Computed values

When an O vacancy with added SH near the interface of amorphous Al2O3 on amorphous InGaZnO4 (0.6 Å into the amorphous Al2O3 from interface 1) is calculated with HISS (remark: one site in one model; a lower structure may be missing; the passivant doesn't stay bonded at the defect; includes a wider rearrangement of the stack; not checked against measurements), the energy released on capture of a gas-phase SH radical (E$_F$ = E$_{VBM}$ + E$_g$ in amorphous InGaZnO$_4$) is 1.40 eV.

When a Si dangling bond (backed by three Si) with added SH near the interface of HfO2 on Si(001) (depth 0.6 Å in the Si, upper (001) face against HfO$_2$, interface 1) is calculated with HSE (remark: one site in one model; the site was built around H, so may be tight; a lower structure may be missing; not checked against measurements), the binding energy (positive if bound) relative to a free SH radical, charge 0 before and after is 2.13 eV, the binding energy (positive if bound) relative to a free SH radical (Fermi level at mid-gap of Si) is 2.13 eV and the binding energy (positive if bound) relative to a free SH radical (Fermi level at the CBM of Si) is 1.86 eV.